{"compound": "Gd2In", "space_group": "P6_3/mmc", "method": "DFT-r2SCAN", "mean density of states in a window of roughly ±0.4 eV centred on EF [states/eV per atom]": 0.907, "spin polarisation near the Fermi level [%]": 34.24, "max. atomic spin moment ms [μ_B]": 7.096}
{"compound": "NbPtAl2", "space_group": "P4/mmm", "system": "uniaxial strain ε = +0.75% along [001]", "method": "HISS", "wavenumber of the lowest-lying optical phonon at the Brillouin zone centre (negative if imaginary) [cm^-1]": 97.70}
{"compound": "CuNb2Sb3", "space_group": "P-4m2", "system": "uniaxial strain ∥ [001]: +1.5%, transverse dimensions constant", "method": "PET-MAD-S 1.6 (machine-learned potential)", "remark": "without LO-TO splitting", "ω_max(Γ) [cm^-1]": 202}
{"compound": "LuMgNO", "space_group": "P4/mmm", "system": "+3% (110) biaxial strain", "method": "rev-vdW-DF2", "calculated lowest direct bandgap [eV]": 0.901}